DFT results

trigonal YRu2O6 (space group P-31m), (11-22) surface
functional: r2SCAN
surface energy: 1.3 J/m2

orthorhombic Hf3SnC (space group Cmcm), (010) surface
functional: PBEsol
surface energy: 1.9 J/m2

ThSc2Co9 (space group R-3m), (10-11) surface
functional: r2SCAN
surface energy: 1.9 J/m2

trigonal NaSrLaF6 (space group P3), (10-10) surface
functional: r2SCAN
surface energy: 0.6 J/m2

orthorhombic Th3Mn (space group Cmcm), (010) surface
functional: r2SCAN
surface energy: 1.0 J/m2

cubic CdCr2Te4 (space group Fd-3m), (100) surface
functional: r2SCAN
remark: may be polar
surface energy: 0.5 J/m2

cubic La2Rh3Bi2 (space group I2_13), (211) surface
functional: r2SCAN+rVV10
surface energy: 1.1 J/m2

cubic FeCo (space group Fd-3m), (100) surface
functional: r2SCAN
surface energy: 2.8 J/m2